* wurtzite AlN in P63mc, Ge on Al's site next to interstitial N, charge +1, spin 1/2, about Cs symmetry, nucleus: Al with 4 N at 1.86 to 1.88 Å, 1.88 Å from the atom with the most spin: r2SCAN on HSE06 geometries (remark: the isotropic part lacks core polarization) ²⁷Al isotropic hyperfine coupling constant -18.0 MHz, b(²⁷Al) = (A∥ − A_iso)/2 -0.36 MHz
* amorphous In-Ga-Zn-O (In:Ga:Zn = 10:1:1), O atom (bonded to 3 In and 1 Zn at 2.03 to 2.21 Å), quenched sample no. 7, free of defects: HSE06 on r2SCAN geometries (remark: such values missed their lab check; a learned potential made the glass) ¹⁷O QCC (C_Q) 2.26 MHz
* Ni(Me-amd)2 adsorbed on Al/Ni-terminated NiAl(110) precovered with 7.3 CH3 per nm², 1.64 nm² cell, Me-amd: N,N'-dimethylacetamidinate: rev-vdW-DF2 (remark: this method missed its lab check on clean surfaces; the surface itself rearranges; a bond is so stretched that an adsorbate may be little more than its pieces; the layer rearranges into a higher form than its reference, and a lower one may exist) surface binding energy of the adsorbate, Eb (negative if bound) -1.15 eV, shift in adsorption energy vs. the clean surface (positive if weaker) 2.18 eV
* the product complex of the gas-phase ligand exchange WH3F3 + SiH4 → WH4F2 + SiH3F, singlet: r2SCAN-D4//ωB97X-D3(BJ) (remark: not checked against measurements) ΔH(298 K) relative to separated reactants 2.4 kJ/mol
* interstitial O2 in a-InGaZnO with In:Ga:Zn = 2:1:2, charge 0, O2 molecule with spin multiplicity 3, neither oxygen atom bound to a metal: r2SCAN meta-GGA (remark: a learned potential made the glass) O–O bond length 1.212 Å, highest harmonic LVM wavenumber of the defect in a rigid host 1524 cm⁻¹, mean q_Bader of that O -0.07 e
* amorphous In-Ga-Zn-O (In:Ga:Zn = 3:2:1), In atom (bonded to 5 O; 3.88 Å from the defect) at an O vacancy with one H 2.8 Å away (charge -1; as H on metal; the missing O was bonded to 4 In; the metals nearest to the vacant site are In at 1.7 Å, In at 2.0 Å, In at 2.2 Å, In at 2.4 Å and Ga at 3.4 Å): HSE06 on r2SCAN geometries (remark: such values missed their lab check, which had only other elements; a learned potential made the glass; it may ionize in a larger cell; metals trap two of the electrons, and in HSE06 such forms are almost never as stable as charge +1) ¹¹⁵In C_Q 255 MHz
* SiMe4 adsorbed on bare β-Si3N4(0001), adsorbed as the whole molecule, 0.67 per square nanometre: r2SCAN+rVV10 (remark: the surface is metastable, as it has a lower form; at best metastable, as a reacted form is lower in r2SCAN+rVV10) minimum C-Si distance between adsorbate C and surface Si 2.01 Å, largest Δr(Si–C) upon adsorption 0.102 Å, largest Δr(C–H) upon adsorption 0.026 Å
* amorphous In-Ga-Zn-O (In:Ga:Zn = 1:4:1), O atom (neighbours Ga at 1.80 Å (which has 4 O), Ga at 2.03 Å (3 O), In at 2.11 Å (5 O); 3.17 Å from the defect) at an O vacancy (charge 0; the missing O was bonded to 1 In and 3 Ga; nearest metals Ga at 1.5 Å, Ga at 2.0 Å, Ga at 2.4 Å, In at 2.5 Å and Ga at 3.2 Å): LAK on r2SCAN geometries (remark: such values missed their lab check; a learned potential made the glass) ¹⁷O QCC (C_Q) 5.08 MHz, η (EFG) 0.20
* bare diamond(100), with symmetric dimers (2×1), surface C atom (bonded to 3 C, and to O of the adsorbate; 0.1 Å above the adsorbate-free surface's top heavy atom; one of 2 alike) beside reacted acetic acid (split into C2H3O2 (on C) and H (on C)), areal coverage of 0.99 per square nanometer: r2SCAN ΔSCF on r2SCAN+rVV10 geometries (remark: other products may be lower) C 1s BE (vs. E_vac of the adsorbate-free surface, one-point calibration to experiment) 291.66 eV, C 1s binding energy shift relative to the substrate peak 0.71 eV, C 1s XPS shift due to initial-state effects, measured from the substrate's own peak 0.65 eV, final-state term of ΔEB(C 1s) relative to the substrate peak 0.06 eV
* ZnSnO3 glass, reaction Zn-O + NH3 → Zn-NH2 + H-O of one molecule with one Zn-O bond, at one 1.92 Å bond of the attacked ZnO4 unit, selected for low transition-state energy, the leaving O bound to 2 Zn and 1 Sn at 123° and 125° from the bond: transition-state theory on r2SCAN+rVV10 (remark: not checked against measurements; a learned potential made the glass; other bonds change too; the search is unsure in glasses with a metal; rough, as the saddle's unstable mode wasn't resolved; the attacked bond doesn't fully break; no tunnelling or back reaction) common logarithm of the rate per bond in s⁻¹ at sorption equilibrium with 1 bar of gas at 400 °C -2.9, common logarithm of the rate per bond in s⁻¹ at sorption equilibrium with 1 bar of gas at 900 °C 0.2
* hydroxylated (101) face of α-cristobalite SiO2 with 4.9 OH nm⁻² present as single silanols, band of the rock of CH3 bonded to Si (the highest in wavenumber of 3 such; 3 modes per cell) at the reacting site after the step Hf-O-H* + SiMe3(NMe2) → Hf-O-SiMe3* + HNMe2 (earlier: HfCl4 binds at O-H and loses Cl as HCl, then H2O replaces the grafted group's Cl with OH, releasing HCl (three times)), cell area 1.6 nm²: r2SCAN+rVV10 (remark: not checked against measurements; the product may have lower forms) infrared band strength per cell for out-of-plane polarisation 110 km/mol
* SiC (silicon carbide) in F-43m, pure shear stress on the (001) plane in the [110] direction: r2SCAN meta-GGA shear modulus G at small strain 263 GPa
* bare monoclinic ZrO2(-111), C atom (bonded to 2 F and C) of intact adsorbed hexafluorobutadiene, coverage 0.75 per nm²: r2SCAN+rVV10 (remark: at best metastable, as a reacted form is lower) shortest C–F bond length 1.30 Å, largest bonded C–F distance 1.31 Å, bonded C–C distance 1.33 Å, height above the topmost non-hydrogen atom of the adsorbate-free surface 2.9 Å
* cation-codoped polar orthorhombic HfO2 containing Sr (3.12% of cation sites) and Mo (3.12% of cation sites), zero stress, single Hf30SrMoO64 SQS, lowest-energy unconstrained switching path found, 32 f.u. reversed: DFT (PBEsol) (remark: not checked against measurements) energy barrier for polarization reversal 37.0 meV per formula unit
* aqueous germanium–germanium bond oxidation in the GeH(OH)2–GeH3 cluster model of Ge with ClO⁻ as the oxidant, with 3 extra water molecules treated explicitly, 1 mol L⁻¹ etchant, oxidation via a multistep mechanism: ωB97M-V/C-PCM//B3LYP-D4 (remark: this method missed its lab check; no saddle was found, so a constrained structure stands in for it; in ωB97M-V/SMD it lies below a neighboring minimum, so is no barrier from that side) activation free energy from the separated reactants to the first transition state (Ge–O bond formation) at 25 °C 26.9 kJ/mol
* AlH2 on η2-CuAl(001), Al/Cu termination, axes chosen so that b < c < a: optB88-vdW//rev-vdW-DF2 (remark: the same calculation in rev-vdW-DF2 missed its lab check) formation energy using bulk aluminum and the gas-phase H2 molecule as references -0.62 eV
* non-crystalline In-Zn oxide of metal composition In:Zn = 1:3, O atom (neighbours Zn at 1.91 Å (which has 4 O), Zn at 1.93 Å (4 O), Zn at 1.97 Å (4 O), In at 2.27 Å (6 O); 3.56 Å from the defect) at an O vacancy holding one H (charge +1; as H on metal; the missing O was bonded to 1 In and 3 Zn; nearest metals In at 1.8 Å, Zn at 2.1 Å, Zn at 2.2 Å, Zn at 2.2 Å and In at 3.3 Å): r2SCAN meta-GGA (remark: not checked against measurements; a learned potential made the glass; without the cell's charged background, about 0.2 eV higher per unit of positive charge; with the core hole its sign may differ) ΔEB(O 1s, initial state) with respect to the pristine-film O average -0.36 eV, O 1s binding energy shift in the initial-state approximation, relative to the same atom without the defect -0.45 eV
* orthorhombic Hf0.5Zr0.5O2 between W(001) electrodes, Hf atom (bonded to 1 H at 2.04 Å and 6 O at 2.06 to 2.26 Å; bonded to the added H; 2.9 Å into the orthorhombic Hf0.5Zr0.5O2 from the electrode's outer plane that the polarization points towards) at interstitial H (1.4 Å outside the electrode's outer plane that the polarization points towards) in a stack: r2SCAN ΔSCF (remark: atoms' shifts narrowly missed their lab check; one small model of the interface; a final state screened by an electron from the metal, up to 1 eV under the poorly screened one; the oxide's binding energies are probably too high) Hf 4f binding energy relative to gas-phase HfF4 (solid referenced to the Fermi level, gas to the vacuum level) -8.81 eV
* reaction Rh(CH2CHCH2)3* + O* → Rh(CH2CHCH2)2(CH2CHCH)* + OH* on the Rh(111) surface: rev-vdW-DF2 (remark: a lower path, on which other bonds change too, may exist; the barrier may be far too high, as the path may not begin at the reactant's lowest pose) ZPE correction to the forward barrier -0.04 eV
* gas-phase abstraction Cu(P(CH3)3)Cp + O → Cu(P(CH2)(CH3)2)Cp + OH: ωB97X-D3(BJ) q_Hirshfeld(Cu) in product 1 0.28 e, newly formed O–H bond distance in product 2 0.98 Å, Mayer bond order (MBO) of the newly formed O–H bond in the second product 0.99, Hirshfeld charge on O in the second product -0.17 e
* surface reaction AlI_ad → Al_ad + I_ad on the Al termination of Ni2Al3(10-11): r2SCAN+rVV10//rev-vdW-DF2 (remark: this method puts whole depositions too far uphill) ΔE of reaction with adsorbates at infinite separation -0.49 eV
* α-aluminium fluoride in R-3c, gold interstitial defect: r2SCAN with HSE06 band edges (remark: a lower state may be missing; the guest may have taken a host atom's site) lowest value of q among the stable charge states -1 e
* cubic yttria in Ia-3, nitrogen–nitrogen complex (N_O–N_O), charge -1, spin 1/2, about C2 symmetry, nucleus: Y with 1 N at 2.29 Å and 5 O at 2.29 to 2.34 Å, 2.29 Å from the atom with the most spin, mean of 2 alike: PBEsol on HSE06 geometries (remark: this charge is never the stable one) spin density integrated over the atom's Voronoi cell 0.001 electrons
* the gas-phase oxidative addition Mo(EtCp)2 + CH3CH2I → Mo(C2H5)(EtCp)2I: PBE0-D3(BJ)//ωB97X-D3(BJ) (remark: the same calculation in ωB97M-V missed its lab check on activation energies; backside and radical paths weren't searched) enthalpy of activation at 298 K (singlet pathway, from separated reactants) 45.3 kJ/mol
* aqueous cleavage of the Si-H bond of SiH2(NH2)-H (a cluster model of hydrogen-rich nitride or polysilazane) by HF, plus 3 explicit H2O, etchant conc. 1 M, proceeding associatively: r2SCAN-D4/SMD//B3LYP-D4 (remark: this method missed its lab check; probably overstates the barrier, as another protonated group would leave first) Gibbs free energy barrier at 25 °C (largest rise from the reactants or any preceding minimum) 78.7 kJ/mol, log10 of the pseudo-first-order Eyring rate constant per bond in s⁻¹ at 25 °C and 1 mol/L etchant -1.0
* isolated B adatom on Al(110): transition-state theory on RPBE with r2SCAN+rVV10's prefactor (remark: the same calculation in r2SCAN+rVV10 missed its lab check on barriers) adatom hop rate per path along the second-easiest diffusion direction at 25 °C 0.0012 s⁻¹, adatom hop rate per path along the second-easiest diffusion direction at 100 °C 2.0 s⁻¹, adatom hop rate per path along the second-easiest diffusion direction at 250 °C 9000 s⁻¹, adatom hop rate per path along the second-easiest diffusion direction at 400 °C 960000 s⁻¹
* wurtzite-type Al0.67Sc0.33N with calcium substituted on 8.33% and titanium on 8.33% of the cation sites, zero pressure, one Al24Sc16Ti4Ca4N48 SQS, single-domain state: r2SCAN meta-GGA (remark: the same calculation in r2SCAN+rVV10 missed its lab check; uncertain, as one strain is very soft) piezoelectric charge coefficient (d31) -12.5 pm/V, piezoelectric charge coefficient (d15) -2.0 pm/V
* amorphous Si2N2O with 1.7 × 10¹⁴ NH2/cm², 3.4 × 10¹⁴ OH/cm² and 3.4 × 10¹⁴ NH/cm², etch step (*NH)(*O)SiF2 + HF(g) → (*O)SiF3···*NH2 (HF adding across the Si-N back bond, with a neighbouring group of the surface as the proton's relay; once the site has reacted with 1 HF), at the Si initially coordinated to two F (1.58, 1.60 Å), one O (1.62 Å) and one N (1.68 Å), 1.18 nm² surface cell: r2SCAN+rVV10 (remark: one patch of a glass that a learned potential made; one site of one small amorphous model; the surface is metastable, as it has a lower form) HOMO level of the slab before the etch step (E_vac = 0) -5.50 eV, E_LUMO − E_vac of the slab before reaction -1.10 eV
* the reaction chd* → cyclo[CH2CHCHCHCHCH]* + H* on Ru(0001) precovered with 1.3 dmbd per nm², 1.59 nm² cell, chd: 1,3-cyclohexadiene, dmbd: 2,3-dimethylbutadiene: optB88-vdW//rev-vdW-DF2 (remark: the same calculation in rev-vdW-DF2 missed its lab check on clean surfaces' barriers; any barrier to entering the layer is left out) Ea,app (from the gas-phase reactant) -1.91 eV
* AlP:Sn (F-43m, N_Sn = 7.6×10²⁰ cm⁻³, 3.12% of Al sites), without spin-orbit coupling, periodic arrangement of neutral dopant atoms, undoped bulk r2SCAN cell dimensions: r2SCAN meta-GGA (remark: the same calculation in HSE06 missed its lab check) Fermi energy measured from the top of the valence band 2.251 eV, optical effective mass of the conduction electrons 0.439 m0, unscreened free-carrier plasma energy 1.54 eV
* gallium aluminum arsenide Ga7AlAs8 in F-43m, manganese at the aluminum position, ordered phase of the alloy: r2SCAN meta-GGA d_min(Mn–As), q = 0 2.46 Å, Mn dopant offset from the lattice site at q = 0 0.04 Å, d_min(Mn–As), q = -1 2.48 Å, Mn dopant offset from the lattice site at q = -1 0.03 Å
* amorphous In-Ga-Zn-O (In:Ga:Zn = 2:1:3), Zn atom (with a share of the trapped electrons; neighbours O at 1.95, 2.04 and 2.11 Å; nearest metal In at 2.71 Å; 4.38 Å from the defect) at an O vacancy holding one H (charge -1; as H on metal; the missing O was bonded to 2 In and 1 Ga; nearest metals Ga at 2.0 Å, In at 2.4 Å, In at 2.4 Å, Zn at 3.1 Å and Ga at 3.1 Å): r2SCAN meta-GGA (remark: such values missed their lab check; a learned potential made the glass; it may ionize in a larger cell; metals trap two of the electrons, and in HSE06 such forms are almost never as stable as charge +1; includes a lasting rearrangement of the glass; the sign means little, as η is near 1) ⁶⁷Zn quadrupolar coupling constant C_Q 15.0 MHz, η (EFG) 0.89